Computed values

formula  method  log10 of the free electrons per cm³  supersaturation of the donor [eV]
AlGaN with 30% Al content doped with 10^19 cm⁻³ of silicon and grown at 1150 °C under Δμ(N) = −1 eV  Ours   (r²SCAN, Freysoldt)  19.00  -0.0612